DFT results

When Nb_Ga in β-Ga2O3 [C2/m] (site 4i at 0.34 0 0.19) is calculated with r²SCAN with HSE06 band edges (remark: further charges may be stable), the unpaired-spin count for q = +2 is 0.00 and the unpaired-spin count for q = +1 is 1.
We ran r²SCAN+rVV10 with HSE06 band edges on interstitial H in Te2O3F2 [P-1] and found that its unpaired-spin count for q = +1 is 0.00, its unpaired-spin count for q = 0 is 1 and its unpaired-spin count for q = -1 is 0.00.
We ran r²SCAN with HSE06 band edges on Li_Ca in rhombohedral Ca2Hf7O16 [R-3] (remark: further charges may be stable) and found that its unpaired-spin count for q = +2 is 1, its unpaired-spin count for q = +1 is 0.00 and its unpaired-spin count for q = -1 is 0.00.
We ran r²SCAN with HSE06 band edges on Na_Ga in wurtzite GaN (remark: further charges may be stable) and found that its unpaired-spin count for q = +1 is 3, its unpaired-spin count for q = 0 is 2, its unpaired-spin count for q = -1 is 1 and its unpaired-spin count for q = -2 is 0.00.
When V_Cd in cubic ordered CdTe0.25Se0.75 [P-43m] is calculated with r²SCAN+rVV10 with HSE06 band edges, the unpaired-spin count for q = +2 is 0.00, the unpaired-spin count for q = 0 is 0.00, the unpaired-spin count for q = -1 is 1 and the unpaired-spin count for q = -2 is 0.00.
When H_i in orthorhombic ordered W0.5Mo0.5S2 [Amm2] is calculated with r²SCAN+rVV10 with HSE06 band edges, the unpaired-spin count for q = +1 is 0.00, the unpaired-spin count for q = 0 is 1 and the unpaired-spin count for q = -1 is 0.00.
When Sn on In's site in Cu2In2TeS3 [C2] is calculated with r²SCAN with HSE06 band edges, the unpaired-spin count for q = +1 is 0.00, the unpaired-spin count for q = 0 is 1 and the unpaired-spin count for q = -1 is 0.00.
When V_Sb in orthorhombic Ca5Al2Sb6 [Pbam] (site 4h at 0.02 0.4 0.5) is calculated with r²SCAN+rVV10 with HSE06 band edges, the unpaired-spin count for q = +1 is 0.00, the unpaired-spin count for q = 0 is 1 and the unpaired-spin count for q = -1 is 0.00.
When La_i in cubic La3Cu3Bi4 [I-43d] is calculated with r²SCAN+rVV10 with HSE06 band edges (remark: further charges may be stable), the unpaired-spin count for q = +4 is 1.
When Nb_Zr in Ruddlesden–Popper Ba3Zr2O7 is calculated with r²SCAN with HSE06 band edges (remark: further charges may be stable), the unpaired-spin count for q = +1 is 0.00 and the unpaired-spin count for q = 0 is 1.
We ran r²SCAN with HSE06 band edges on V_Cd in cubic ordered Cd0.75Zn0.25S [P-43m] (remark: further charges may be stable) and found that its unpaired-spin count for q = +2 is 0.00, its unpaired-spin count for q = 0 is 0.00, its unpaired-spin count for q = -1 is 1 and its unpaired-spin count for q = -2 is 0.00.
When Co_Zr in orthorhombic Ca2ZrO4 [Pbam] is calculated with r²SCAN with HSE06 band edges (remark: further charges may be stable), the unpaired-spin count for q = +1 is 2, the unpaired-spin count for q = -1 is 4, the unpaired-spin count for q = -2 is 3 and the unpaired-spin count for q = -3 is 2.
When V_O in calcium ferrite-type MgAl2O4 [Pnma] (site 4c at 0.09 0.25 0.57) is calculated with r²SCAN with HSE06 band edges (remark: further charges may be stable), the unpaired-spin count for q = +2 is 0.00, the unpaired-spin count for q = +1 is 1 and the unpaired-spin count for q = 0 is 0.00.
When Ni_Cu in tetragonal AgCu2PSe4 [I-42m] is calculated with r²SCAN with HSE06 band edges, the unpaired-spin count for q = +1 is 2, the unpaired-spin count for q = 0 is 1 and the unpaired-spin count for q = -1 is 0.00.
When V_Si in wurtz-kesterite Cu2ZnSiS4 is calculated with r²SCAN with HSE06 band edges (remark: further charges may be stable), the unpaired-spin count for q = +2 is 0.00, the unpaired-spin count for q = -2 is 2, the unpaired-spin count for q = -3 is 1 and the unpaired-spin count for q = -4 is 0.00.
When H_i in orthorhombic Au2(SeO3)2(SeO4) [Cmc21] is calculated with r²SCAN+rVV10 with HSE06 band edges (remark: further charges may be stable), the unpaired-spin count for q = +1 is 0.00 and the unpaired-spin count for q = 0 is 1.
When O_i in O'-form P2O5 is calculated with r²SCAN+rVV10 with HSE06 band edges, the unpaired-spin count for q = +1 is 1, the unpaired-spin count for q = 0 is 0.00, the unpaired-spin count for q = -1 is 1 and the unpaired-spin count for q = -2 is 0.00.
We ran r²SCAN+rVV10 with HSE06 band edges on Ti_In in zinc-blende InP and found that its unpaired-spin count for q = +1 is 0.00 and its unpaired-spin count for q = 0 is 1.
We ran r²SCAN+rVV10 with HSE06 band edges on Cd_Cs in monoclinic CsCdAsSe3 [P21/c] and found that its unpaired-spin count for q = +1 is 0.00, its unpaired-spin count for q = 0 is 1 and its unpaired-spin count for q = -1 is 0.00.
We ran r²SCAN with HSE06 band edges on Pt_i in cubic Na2PtH6 [Fm-3m] and found that its unpaired-spin count for q = +3 is 1, its unpaired-spin count for q = +2 is 2, its unpaired-spin count for q = +1 is 1, its unpaired-spin count for q = 0 is 0.00, its unpaired-spin count for q = -1 is 1 and its unpaired-spin count for q = -2 is 0.00.
We ran r²SCAN+rVV10 with HSE06 band edges on Sn_As in hexagonal SrAs [P-62m] (site 4h at 1/3 2/3 0.21) and found that its unpaired-spin count for q = +1 is 2 and its unpaired-spin count for q = -1 is 0.00.
When interstitial H in BaNbSbO6 [P-31c] is calculated with r²SCAN with HSE06 band edges (remark: further charges may be stable), the unpaired-spin count for q = +1 is 0.00 and the unpaired-spin count for q = 0 is 1.
When V_Fe in tetragonal Ta2FePtSn2 [I-42d] is calculated with r²SCAN with HSE06 band edges (remark: further charges may be stable), the unpaired-spin count for q = +2 is 0.00, the unpaired-spin count for q = +1 is 1 and the unpaired-spin count for q = -1 is 1.
We ran r²SCAN with HSE06 band edges on Ru_i in corundum (Al2O3) (remark: further charges may be stable) and found that its unpaired-spin count for q = +4 is 2, its unpaired-spin count for q = +3 is 1, its unpaired-spin count for q = +2 is 0.00, its unpaired-spin count for q = +1 is 1, its unpaired-spin count for q = 0 is 0.00 and its unpaired-spin count for q = -2 is 0.00.